amorphous SiO2 of low density, one NH3 molecule, at one cell's lowest site, centred 2.4 Å from the nearest atom of the undisturbed glass, closest contact N to Si 2.03 Å
functional: rev-vdW-DF2 on r2SCAN+rVV10 geometries
remark: not checked against measurements; the glass is a bond-switching model
insertion energy (from the gas phase, negative when bound): -0.73 eV

Al3Sc (scandium trialuminide) (space group #221), Ag_Sc center, rich limits set by the pure elements or spontaneous vacancies, ignoring other compounds
functional: PBEsol on r2SCAN geometries
remark: not checked against measurements
solution energy of Ag under Al-rich conditions, relative to bulk Ag: 0.88 eV
solution energy of Ag under Sc-rich conditions, relative to bulk Ag: 2.77 eV

Mo interstitial in a-Ta50N32O18, relaxed from the largest voids, mean over sites
functional: PBEsol on r2SCAN geometries
remark: not checked against measurements; a learned potential made the glass; the glass settled further at some sites
heat of solution relative to bulk Mo: 0.81 eV

methyl-terminated OSG (SiCOH) with Me/Si ≈ 0.33 (Si30C10O55H30 cell), one Cl2 molecule, at one cell's lowest site, centred 2.81 Å from the nearest atom of the undisturbed glass, closest contact Cl to H 2.78 Å
functional: r2SCAN on r2SCAN+rVV10 geometries
remark: not checked against measurements; the glass is a bond-switching model
insertion energy (from the gas phase, negative when bound): -0.24 eV